Sn on Mo's site beside an adatom of H in free-standing monolayer 2H-MoS2 was studied in r2SCAN+rVV10 (remark: not checked against measurements), where its binding energy (positive if they attract) (between neutral defects) equals 1.58 eV.